First-principles data

Task: estimate the PBEsol on rescaled r²SCAN geometries result for a free-standing 0.78 nm diameter [100] nanowire of TaP [I41md] (10 atoms per repeat, as Ta5P5, 300 K, current along the wire) (remark: not checked against measurements; very sensitive to the Fermi level).
Answer: Sharvin conductance 2.43 G₀, ballistic conductance normalised to cross-sectional area 0.403 ×10¹⁵ S/m², ballistic conductance per unit area normalised by its bulk value 7.90 and conductivity relative to bulk at the same constant relaxation time 7.34

Task: estimate the PBEsol + non-self-consistent spin-orbit coupling on rescaled r²SCAN geometries result for a free-standing [100] nanowire (d = 0.46 nm) of Ta [No. 229] (3-atom repeat unit, axial transport at 300 K) (remark: not checked against measurements; functionals differ widely on its moments; very sensitive to the Fermi level).
Answer: conductance in the ballistic limit (Fermi energy shifted by -0.2 eV) 3.78 G₀, conductance in the ballistic limit (Fermi energy shifted by -0.1 eV) 3.72 G₀, conductance in the ballistic limit (Fermi energy shifted by +0.1 eV) 1.96 G₀ and conductance in the ballistic limit (Fermi energy shifted by +0.2 eV) 1.15 G₀

Q: What does PBEsol on rescaled r²SCAN geometries give for a free-standing [100] nanowire (d = 1.52 nm) of Nb [No. 229] (33-atom repeat unit, axial transport at 300 K) (remark: not checked against measurements; functionals differ widely on its moments; its moments gain little, and may vanish with more k-points; the k-mesh may miscount a channel)?
A: The conductance in the ballistic limit (Fermi energy shifted by -0.2 eV) is 28.1 G₀, the conductance in the ballistic limit (Fermi energy shifted by -0.1 eV) is 25.2 G₀, the conductance in the ballistic limit (Fermi energy shifted by +0.1 eV) is 23.6 G₀ and the conductance in the ballistic limit (Fermi energy shifted by +0.2 eV) is 23.5 G₀.

Q: What does DFT-r2SCAN give for a free-standing [110] nanowire (d = 0.43 nm) of NZr [No. 225] (longitudinal transport at 300 K, one 4-atom Zr2N2 unit per period) (remark: not checked against measurements; magnetic here, unlike the bulk, perhaps spuriously; gapped, so only thermal carriers conduct and the value is very unsure)?
A: The Sharvin conductance is 0.000 G₀, the ballistic conductance normalised to cross-sectional area is 0.000 ×10¹⁵ S/m², the ballistic conductance per unit area normalised by its bulk value is 0.000 and the conductivity relative to bulk at the same constant relaxation time is 0.000.

Task: estimate the PBEsol on rescaled r²SCAN geometries result for a free-standing [100] nanowire (d = 0.84 nm) of Ir [No. 225] (15-atom repeat unit, axial transport at 300 K) (remark: not checked against measurements; the relaxation wasn't fully converged; functionals differ widely on its moments).
Answer: Sharvin conductance 10.0 G₀, ballistic conductance normalised to cross-sectional area 1.41 ×10¹⁵ S/m², ballistic conductance per unit area normalised by its bulk value 0.683 and conductivity relative to bulk at the same constant relaxation time 0.211

Task: estimate the RPBE on rescaled r²SCAN geometries result for a free-standing [100] nanowire (d = 1.56 nm) of Au [No. 225] (45-atom repeat unit, axial transport at 300 K) (remark: not checked against measurements).
Answer: Sharvin conductance 17.8 G₀, ballistic conductance normalised to cross-sectional area 0.694 ×10¹⁵ S/m², ballistic conductance per unit area normalised by its bulk value 0.827 and conductivity relative to bulk at the same constant relaxation time 0.704

Task: estimate the DFT-r2SCAN result for a free-standing [111] nanowire (d = 0.81 nm) of AlRh [No. 221] (longitudinal transport at 300 K, one 20-atom Al10Rh10 unit per period) (remark: not checked against measurements).
Answer: conductance in the ballistic limit (Fermi energy shifted by -0.2 eV) 3.73 G₀, conductance in the ballistic limit (Fermi energy shifted by -0.1 eV) 3.83 G₀, conductance in the ballistic limit (Fermi energy shifted by +0.1 eV) 3.39 G₀ and conductance in the ballistic limit (Fermi energy shifted by +0.2 eV) 4.93 G₀

Task: estimate the RPBE on rescaled PBEsol geometries result for a free-standing [100] nanowire (d = 0.55 nm) of AlCo [No. 221] (longitudinal transport at 300 K, one 6-atom Al3Co3 unit per period) (remark: not checked against measurements; its moments gain little, and may vanish with more k-points).
Answer: conductance in the ballistic limit (Fermi energy shifted by -0.2 eV) 5.36 G₀, conductance in the ballistic limit (Fermi energy shifted by -0.1 eV) 4.16 G₀, conductance in the ballistic limit (Fermi energy shifted by +0.1 eV) 3.13 G₀ and conductance in the ballistic limit (Fermi energy shifted by +0.2 eV) 3.93 G₀

Q: What does PBEsol on rescaled r²SCAN geometries give for a free-standing [0001] nanowire (d = 0.73 nm) of Os [No. 194] (13-atom repeat unit, axial transport at 300 K) (remark: not checked against measurements; functionals differ widely on its moments)?
A: The Sharvin conductance is 9.41 G₀, the ballistic conductance normalised to cross-sectional area is 1.74 ×10¹⁵ S/m², the ballistic conductance per unit area normalised by its bulk value is 1.20 and the conductivity relative to bulk at the same constant relaxation time is 0.425.

Q: What does PBEsol on rescaled r²SCAN geometries give for a free-standing [110] nanowire (d = 1.28 nm) of W [No. 229] (36-atom repeat unit, axial transport at 300 K) (remark: not checked against measurements; the k-mesh may miscount a channel)?
A: The conductance in the ballistic limit (Fermi energy shifted by -0.2 eV) is 7.94 G₀, the conductance in the ballistic limit (Fermi energy shifted by -0.1 eV) is 9.04 G₀, the conductance in the ballistic limit (Fermi energy shifted by +0.1 eV) is 6.37 G₀ and the conductance in the ballistic limit (Fermi energy shifted by +0.2 eV) is 6.38 G₀.

Q: What does RPBE on rescaled r²SCAN geometries give for a free-standing [001] nanowire (d = 0.95 nm) of AlTi [No. 123] (indices of the four-atom cell, 18 atoms per repeat, as Al9Ti9, 300 K, current along the wire) (remark: not checked against measurements; another spin state competes)?
A: The conductance in the ballistic limit (Fermi energy shifted by -0.2 eV) is 4.27 G₀, the conductance in the ballistic limit (Fermi energy shifted by -0.1 eV) is 3.56 G₀, the conductance in the ballistic limit (Fermi energy shifted by +0.1 eV) is 3.37 G₀ and the conductance in the ballistic limit (Fermi energy shifted by +0.2 eV) is 2.97 G₀.

Q: What does PBEsol on rescaled r²SCAN geometries give for a free-standing [100] nanowire (d = 1.08 nm) of CoSi [No. 198] (longitudinal transport at 300 K, one 38-atom Co19Si19 unit per period) (remark: not checked against measurements; functionals differ widely on its moments)?
A: The Sharvin conductance is 3.32 G₀, the ballistic conductance normalised to cross-sectional area is 0.281 ×10¹⁵ S/m², the ballistic conductance per unit area normalised by its bulk value is 3.72, the conductivity relative to bulk at the same constant relaxation time is 2.80 and the percentage of ballistic conductance carried by majority-spin electrons is 58 %.

Task: estimate the RPBE on rescaled PBEsol geometries result for a free-standing [0001] nanowire (d = 1.05 nm) of Co [No. 194] (33-atom repeat unit, axial transport at 300 K) (remark: not checked against measurements; a lower magnetic state may have been missed; the k-mesh may miscount a channel).
Answer: Sharvin conductance 8.63 G₀, ballistic conductance normalised to cross-sectional area 0.740 ×10¹⁵ S/m², ballistic conductance per unit area normalised by its bulk value 0.554, conductivity relative to bulk at the same constant relaxation time 0.523 and percentage of ballistic conductance carried by majority-spin electrons 40 %

Q: What does DFT-r2SCAN give for a free-standing [2-1-10] nanowire (d = 0.48 nm) of Si2Ta [No. 180] (longitudinal transport at 300 K, one 6-atom Ta2Si4 unit per period) (remark: not checked against measurements; partly reconstructed from the ideal cut; gapped, so only thermal carriers conduct and the value is very unsure)?
A: The Sharvin conductance is 0.104 G₀, the ballistic conductance normalised to cross-sectional area is 0.0445 ×10¹⁵ S/m², the ballistic conductance per unit area normalised by its bulk value is 0.119 and the conductivity relative to bulk at the same constant relaxation time is 0.104.

Task: estimate the PBEsol on rescaled r²SCAN geometries result for a free-standing [100] nanowire (d = 0.79 nm) of AlMo3 [No. 223] (longitudinal transport at 300 K, one 16-atom Al4Mo12 unit per period) (remark: not checked against measurements).
Answer: Sharvin conductance 6.89 G₀, ballistic conductance normalised to cross-sectional area 1.10 ×10¹⁵ S/m², ballistic conductance per unit area normalised by its bulk value 1.98, conductivity relative to bulk at the same constant relaxation time 1.52 and percentage of ballistic conductance carried by majority-spin electrons 58 %

Task: estimate the PBEsol on rescaled r²SCAN geometries result for a free-standing [100] nanowire (d = 0.8 nm) of MoSi2 [No. 139] (longitudinal transport at 300 K, one 12-atom Mo4Si8 unit per period) (remark: not checked against measurements).
Answer: Sharvin conductance 3.32 G₀, ballistic conductance normalised to cross-sectional area 0.517 ×10¹⁵ S/m², ballistic conductance per unit area normalised by its bulk value 4.39 and conductivity relative to bulk at the same constant relaxation time 1.72

Q: What does PBEsol on rescaled r²SCAN geometries give for a free-standing [110] nanowire (d = 0.78 nm) of Al3Sc [No. 221] (longitudinal transport at 300 K, one 16-atom Al12Sc4 unit per period) (remark: not checked against measurements; functionals differ widely on its moments; its moments gain little, and may vanish with more k-points)?
A: The Sharvin conductance is 4.38 G₀, the ballistic conductance normalised to cross-sectional area is 0.723 ×10¹⁵ S/m², the ballistic conductance per unit area normalised by its bulk value is 1.25 and the conductivity relative to bulk at the same constant relaxation time is 0.550.

Q: What does DFT-r2SCAN give for a free-standing 0.74 nm diameter [100] nanowire of PtSi [Pnma] (16 atoms per repeat, as Pt8Si8, 300 K, current along the wire) (remark: not checked against measurements; partly reconstructed from the ideal cut; gapped, so only thermal carriers conduct and the value is very unsure)?
A: The Sharvin conductance is 0.227 G₀, the ballistic conductance normalised to cross-sectional area is 0.0410 ×10¹⁵ S/m², the ballistic conductance per unit area normalised by its bulk value is 0.0898 and the conductivity relative to bulk at the same constant relaxation time is 0.0176.

Q: What does RPBE on rescaled r²SCAN geometries give for a free-standing [100] nanowire (d = 0.61 nm) of NiSi2 [No. 225] (longitudinal transport at 300 K, one 12-atom Ni4Si8 unit per period) (remark: not checked against measurements; partly reconstructed from the ideal cut; run without spin, though it may be magnetic)?
A: The conductance in the ballistic limit (Fermi energy shifted by -0.2 eV) is 2.07 G₀, the conductance in the ballistic limit (Fermi energy shifted by -0.1 eV) is 2.36 G₀, the conductance in the ballistic limit (Fermi energy shifted by +0.1 eV) is 2.97 G₀ and the conductance in the ballistic limit (Fermi energy shifted by +0.2 eV) is 2.95 G₀.

Task: estimate the PBEsol + non-self-consistent spin-orbit coupling on rescaled r²SCAN geometries result for a free-standing 0.93 nm diameter [100] nanowire of RuSi [Pm-3m] (16 atoms per repeat, as Ru8Si8, 300 K, current along the wire) (remark: not checked against measurements; functionals differ widely on its moments; its moments gain little, and may vanish with more k-points).
Answer: conductance in the ballistic limit (Fermi energy shifted by -0.2 eV) 7.82 G₀, conductance in the ballistic limit (Fermi energy shifted by -0.1 eV) 8.06 G₀, conductance in the ballistic limit (Fermi energy shifted by +0.1 eV) 5.63 G₀ and conductance in the ballistic limit (Fermi energy shifted by +0.2 eV) 6.10 G₀

Q: What does DFT-r2SCAN give for a free-standing [110] nanowire (d = 0.95 nm) of AsTa [No. 109] (longitudinal transport at 300 K, one 20-atom Ta10As10 unit per period) (remark: not checked against measurements; partly reconstructed from the ideal cut; gapped, so only thermal carriers conduct and the value is very unsure)?
A: The Sharvin conductance is 1.18 G₀, the ballistic conductance normalised to cross-sectional area is 0.128 ×10¹⁵ S/m², the ballistic conductance per unit area normalised by its bulk value is 2.93 and the conductivity relative to bulk at the same constant relaxation time is 1.09.

Task: estimate the DFT-r2SCAN result for a free-standing [100] nanowire (d = 0.43 nm) of Rh [No. 225] (4-atom repeat unit, axial transport at 300 K) (remark: not checked against measurements; magnetic here, unlike the bulk, perhaps spuriously).
Answer: Sharvin conductance 3.56 G₀, ballistic conductance normalised to cross-sectional area 1.90 ×10¹⁵ S/m², ballistic conductance per unit area normalised by its bulk value 0.801, conductivity relative to bulk at the same constant relaxation time 0.607 and percentage of ballistic conductance carried by majority-spin electrons 44 %

Task: estimate the RPBE on rescaled r²SCAN geometries result for a free-standing [111] nanowire (d = 0.44 nm) of AlIr [No. 221] (longitudinal transport at 300 K, one 6-atom Al3Ir3 unit per period) (remark: not checked against measurements).
Answer: conductance in the ballistic limit (Fermi energy shifted by -0.2 eV) 2.60 G₀, conductance in the ballistic limit (Fermi energy shifted by -0.1 eV) 1.88 G₀, conductance in the ballistic limit (Fermi energy shifted by +0.1 eV) 2.93 G₀ and conductance in the ballistic limit (Fermi energy shifted by +0.2 eV) 2.40 G₀

Task: estimate the RPBE on rescaled r²SCAN geometries result for a free-standing [111] nanowire (d = 1.18 nm) of Mo [No. 229] (19-atom repeat unit, axial transport at 300 K) (remark: not checked against measurements).
Answer: conductance in the ballistic limit (Fermi energy shifted by -0.2 eV) 16.4 G₀, conductance in the ballistic limit (Fermi energy shifted by -0.1 eV) 17.0 G₀, conductance in the ballistic limit (Fermi energy shifted by +0.1 eV) 20.1 G₀ and conductance in the ballistic limit (Fermi energy shifted by +0.2 eV) 24.0 G₀